DFT results

compound; space group; system; method; remark; vacuum work function [eV]
IrSn4; -; (100) film, about 13 Å thick, with Ge for the outermost Sn; r2SCAN; -; 4.59
Hf3MnIr2(1 1 0) slab; No. 123; slab thickness = 6.9 Å; HSE06; -; 4.26
Hf3Rh2NiGa3; P-62m; (10-10) surface, 18.4 Å film; r²SCAN+rVV10; -; 4.13
Po; Pm-3m; (311) surface, 8.0 Å film; LDA; -; 4.75
HfIrAl2(0 1 0) slab; No. 63; slab thickness = 19.1 Å; r2SCAN; -; 3.61
Rh3NiB2; C2/m; (100) surface, 10.9 Å film; PBEsol; -; 4.91
CeCoSb2(1 0 0) slab; No. 129; slab thickness = 6.5 Å; PBEsol+SOC; -; 3.71
TiPtPdAu(1 0 0) slab; No. 119; slab thickness = 7.9 Å; LDA; -; 5.05
Zr2Sn; Pnma; (001) surface, 13.7 Å film; PBEsol; -; 3.35
ZrTe; -; Se substituting for Te in a sheet, 1 in 18; LDA; -; 3.98
Sc3As2S; Immm; (010) surface, 8.0 Å film; LDA; -; 3.83
Heusler ScPd2Ga(1 1 0) slab; -; slab thickness = 11.1 Å; HSE06; -; 3.98
AuSn(1 0 0) slab; No. 62; slab thickness = 17.3 Å; r²SCAN+rVV10; -; 4.44
MgFe6Ge4(10-11) slab; No. 166; slab thickness = 8.4 Å; PBEsol; -; 3.62
Sr2ZnGa2(0 1 0) slab; No. 12; slab thickness = 4.7 Å; r2SCAN; -; 2.56
CoPtCu2(1 0 0) slab; No. 139; slab thickness = 7.3 Å; MS-B86bl; -; 4.61
Y2Sb(1 0 0) slab; No. 139; slab thickness = 4.4 Å; HSE06; -; 3.32
TaPd2Zn; -; (110) film, about 8 Å thick, with Co for the outermost Pd; HSE06; doubtful; 4.35
HfTiCu; P4/nmm; (001) surface, 10.6 Å film; PBEsol+SOC; -; 4.11
HfPtCuIn(1 1 0) slab; No. 216; slab thickness = 9.1 Å; HSEsol+SOC; -; 4.39
TaPt(1 1 0) slab; No. 63; slab thickness = 10.8 Å; r2SCAN; -; 4.26
In5S7(1 1 0) slab; No. 12; slab thickness = 10.8 Å; PBEsol; -; 5.29
Co3Al(1 1 0) slab; No. 225; slab thickness = 7.9 Å; HISS; -; 4.39
Mg5Zn4Al4(1 0 1) slab; No. 87; slab thickness = 7.6 Å; HSE06; -; 3.88